formula	system	functional	remark	result
amorphous InGaZnO4 generated with a cooling rate of 3 K/ps	O atom (bonded to 3 In; 3.37 Å from the defect) at interstitial H (charge +1; as a hydroxyl; nearest metals Ga at 2.5 Å, Ga at 2.6 Å, In at 2.6 Å, In at 2.7 Å and In at 2.7 Å)	r2SCAN	such values missed their lab check; a learned potential made the glass	¹⁷O quadrupole coupling constant (C_Q) 4.03 MHz; EFG asymmetry parameter η 0.31
an extra Nb atom in amorphous Ti37Al27C36	relaxed from the largest voids, mean over sites	r2SCAN	this method missed its lab check; a learned potential made the glass; other atoms move most in some hops; single hops understate the barrier to diffusion	lowest single-hop migration barrier 1.25 eV; solution energy at the saddle point of the lowest-barrier hop, relative to bulk Nb 1.27 eV
methylated a-SiO2 slab modeling SiOCH, bearing 2.8 Si-CH3 groups and 1.4 OH groups per nm²	reaction O-H* + Ru(cymene)(chd) → O-Ru(chd)(cymene·H)* (Ru(cymene)(chd) = (1,3-cyclohexadiene)(p-cymene)ruthenium) at a full inhibitor layer of (dimethylamino)trimethylsilane (bound by SiMe3(NMe2) + H* → SiC3H9* + C2H7N; 0.7 per nm²), 1.45 nm² periodic slab, gas held at 10 Pa	transition-state theory on HSE06-D3(BJ)//r2SCAN+rVV10	not checked against measurements; an unconfirmed saddle; one patch of a glass that a learned potential made; the slab may have a lower form; with estimated vibrations	log10 of the surface reaction rate constant relative to the adsorbed state, k in s⁻¹, T = 250 °C -11.0
bare W(110)	reaction RuCp2 → C10H9Ru* + H* (by C-H scission; RuCp2 = bis(cyclopentadienyl)ruthenium), 1.13 nm² cell, gas at 10 Pa	transition-state theory on r2SCAN+rVV10	this method missed its lab check on sticking probabilities; crowded by its periodic images; with estimated vibrations	common logarithm of the rate coefficient for the reverse process (per second) at 250 °C 3.4; log10 of the fraction of impinging molecules that react at 250 °C 0.0
BuOH adsorbed on amorphous Al2O3 with 7.2 OH per nm²	non-dissociative adsorption, θ = 0.90 nm⁻²	r2SCAN+rVV10	one small patch, and a learned potential made the glass; the surface is metastable, as it has a lower form	d_min(O_ads-Al_surf) 1.99 Å; largest Δd(C-O) on adsorption 0.031 Å
amorphous In-Ga oxide (In:Ga = 1:1)	O atom (bonded to 3 In and 1 Ga; 3.32 Å from the defect) at an O vacancy (charge 0; the missing O was bonded to 1 In and 2 Ga; nearest metals Ga at 1.7 Å, Ga at 1.7 Å, In at 2.5 Å, In at 2.9 Å and Ga at 3.2 Å)	r2SCAN	not checked against measurements; a learned potential made the glass; with the core hole its sign may differ	initial-state chemical shift of the O 1s binding energy from its mean in the defect-free film 0.42 eV; initial-state O 1s core-level binding energy shift relative to the same atom in the defect-free structure 0.05 eV
otherwise passivated Si(110):H surface	reaction SiCl3* + H* → SiCl2* + HCl(g) (elimination from an adsorbed fragment; the group's Cl leaves with the other site's H, and its Si atom bonds to that site) at two bonded surface atoms (Ge-SiCl3 and Ge-H), 1.25 nm² supercell	r2SCAN+rVV10	not checked against measurements	reaction energy to the separated products 2.36 eV; reaction energy (to the adsorbed products, before desorption) 2.17 eV; energy change on desorption of the product molecule (adsorbed → gas) 0.19 eV
amorphous In-Ga-Zn-O (In:Ga:Zn = 1:1:2)	Ga atom (bonded to 4 O at 1.79 to 1.87 Å), non-defective cell, melt-quench realization 1	r2SCAN	such values missed their lab check; a learned potential made the glass	C_Q(⁷¹Ga) 15.8 MHz; EFG asymmetry parameter η 0.55
ISF on (111) in a chemically disordered fcc Cu0.5Au0.5 alloy	without solute segregation	r2SCAN	this method missed its lab check	planar fault energy 47.9 mJ/m²
the (31-41) twin boundary in hcp Re	-	RPBE	not checked against measurements	work of separation (W_sep) 4.57 J m-2
baddeleyite (zirconia)	O vacancy paired with the Zr vacancy, charge -2, on the O site with 3 Zr at 2.05 to 2.16 Å, atom: Zr with 6 O at 1.93 to 2.27 Å, 2.3 Å from the defect	r2SCAN ΔSCF	such values missed their lab check, which had only other elements	binding-energy shift of the Zr 3d photoemission peak from its position in the defect-free material -0.45 eV; initial-state component of the zirconium 3d XPS chemical shift, referenced to the defect-free host -0.47 eV; final-state relaxation contribution to the Zr 3d BE shift from the perfect-lattice value 0.02 eV
gaseous AlMe(OMe)2	name: dimethoxo(methyl)aluminium	ωB97M-V//ωB97X-D3(BJ)	the ion is at best metastable	Al 3p contribution to the orbital occupied by the extra electron at the optimized anion geometry 39 %; Al 3s contribution to the orbital occupied by the extra electron at the optimized anion geometry 23 %; O 2p contribution to the orbital occupied by the extra electron at the optimized anion geometry 8 %; C 2p contribution to the orbital occupied by the extra electron at the optimized anion geometry 6 %; H 1s contribution to the orbital occupied by the extra electron at the optimized anion geometry 4 %; portion of the geometry-optimised anion's extra-electron orbital falling outside the shells occupied in the free atoms 17 %
polar orthorhombic (Pca21) ZrO2 with Sc on 6.25% of the cation sites and compensating vacancies on 1.56% of the O sites	(111) film at -2% biaxial strain, one quasi-random Zr30Sc2O63 cell, uniform polarization reversal with the polar and spacer layers swapping roles	r2SCAN	not checked against measurements	polarization switching barrier 35.9 meV per formula unit; E_reversed − E_initial (dopants fixed in place) 17.9 meV per formula unit; half of the polarisation reversal 2P_s along the c-axis 52.6 μC/cm²
CNH2 adsorbed on Ir(111)	-	optB88-vdW//rev-vdW-DF2	the same calculation in rev-vdW-DF2 missed its lab check	reaction energy to form it from the gases CH4, NH3 and H2 0.54 eV
isolated system of two neutral iridium atoms	lowest-lying state found, unrestricted orbitals	scalar-relativistic r2SCAN	-	expectation value of S² at a separation of 0.45 Å 0.00; expectation value of S² at a separation of 0.5 Å 2.00; expectation value of S² at a separation of 0.6 Å 2.00; expectation value of S² at a separation of 0.7 Å 6.01; expectation value of S² at a separation of 0.8 Å 6.01; expectation value of S² at a separation of 0.9 Å 6.01
gaseous MoCpCl2	name: dichloro(cyclopentadienyl)molybdenum	B2GP-PLYP-D3(BJ)//ωB97X-D3(BJ)	not checked against measurements	vertical IP 7.44 eV; adiabatic ionization energy (AIE) 7.11 eV; EA (vertical) 1.56 eV; AEA 1.77 eV; first VDE of the corresponding monoanion 1.94 eV
individual Ti atom on a free-standing 1H-MoSe2 monolayer in which O occupies one Se site of the upper Se plane	adsorbed from below	r2SCAN+rVV10	-	QB(Ti) 1.11 e; Hirshfeld atomic spin moment, Ti 2.15 μ_B; spin moment of the whole cell (N↑ − N↓) 4 μ_B; d_min(Ti–Se) 2.46 Å; d_min(Ti–Mo) 3.13 Å
the reaction CHC(O)CF(O)O* → CHCO* + OCFO* on Cu(111)	-	rev-vdW-DF2	-	C–C distance at the transition state (breaking bond) 1.89 Å; absolute value of the transition-state imaginary frequency, frozen slab 550 1/cm; Bader charge on the adsorbate in the transition state (net) -1.68 e; ZPE correction to the forward barrier -0.05 eV
C2H2 adsorbed on Si-terminated PtSi(011) (axes b < a < c)	-	rev-vdW-DF2	this method missed its lab check on binding energies	adsorption Gibbs free energy ΔG_ads(T, p) at T = 200 °C and p = 10 Pa, harmonic approximation -1.02 eV; adsorption Gibbs free energy ΔG_ads(T, p) at T = 300 °C and p = 10 Pa, harmonic approximation -0.77 eV; adsorption Gibbs free energy ΔG_ads(T, p) at T = 400 °C and p = 10 Pa, harmonic approximation -0.52 eV
interstitial C at the asymmetric 53-degree grain boundary (12 -10 -2 3)/(-4 -6 10 13) in hcp Ru	number 50 of 123 candidate sites, most stable first, ranked by a machine-learned force field, solute areal density 0.77 nm⁻²	r2SCAN	-	closest C-Ru approach 1.98 Å; net atomic charge of the C solute from Bader analysis -0.79 e; atomic volume of the C solute (Voronoi) 9.5 Å³
reaction W(CH3)6(g) + 2 SiH3CH3(g) → WSi2(s) + C2H6(g) + 6 CH4(g)	-	ωB97M-V with measured sublimation enthalpies and rev-vdW-DF2's formation energy of the solid	this method missed its lab check	enthalpy change of the reaction at 298 K -8.54 eV
AbA BcB AbA BcB AbA BcB polytype of 6-layer MoS2	stacking sequence read from the bottom up, capital letters denote anions	LDA	not checked against measurements	lattice const. (fixed to the 1L value) 3.120 Å; dipole potential step (upper vacuum relative to lower vacuum) -85.6 mV; vertical 2D polarization (up is positive) -0.758 pC/m
non-crystalline Ga-Zn oxide of metal composition Ga:Zn = 1:5	O atom (bonded to 3 Zn; 2.68 Å from the defect) at an O vacancy (charge +2; the missing O was bonded to 1 Ga and 2 Zn; nearest metals Zn at 2.3 Å, Zn at 2.6 Å, Zn at 2.7 Å, Zn at 2.7 Å and Ga at 3.1 Å)	r2SCAN	not checked against measurements; a learned potential made the glass; includes a lasting rearrangement of the glass; without the cell's charged background, about 0.2 eV higher per unit of positive charge; with the core hole its sign may differ	initial-state chemical shift of the O 1s binding energy from its mean in the defect-free film -0.38 eV; initial-state O 1s core-level binding energy shift relative to the same atom in the defect-free structure 0.56 eV
fragmentation of surface-bound SiHOH into surface-bound OH and SiH on the silicon-terminated (10-11) face of MoSi2 in its hexagonal form	-	harmonic transition-state theory on optB88-vdW//rev-vdW-DF2	the same calculation in rev-vdW-DF2 missed its lab check on barriers	200 °C forward rate constant, log10(k/s⁻¹) 10.6; 300 °C forward rate constant, log10(k/s⁻¹) 11.0; 400 °C forward rate constant, log10(k/s⁻¹) 11.3; lg(k_rev/s⁻¹) at 300 °C, site-normalised, unit coverages 8.4